r²SCAN predicts that Ba1 Be2 Cs2 F8 in R-3m, #166 has an effective mass of conduction electrons within the a–b plane of 0.48 mₑ and a m_e* along c of 0.61 mₑ.